| compound | space group | method | formation energy per atom [eV/atom] |
|---|---|---|---|
| CaGaSb | Pnma | r2SCAN+rVV10 | -0.67 |
| Cs4NaNp3Se8 | No. 166 | r2SCAN+rVV10 | -1.65 |
| BaGePoO6 | No. 188 | r²SCAN | -1.72 |
| SrLaPtAu | No. 38 | r²SCAN | -0.98 |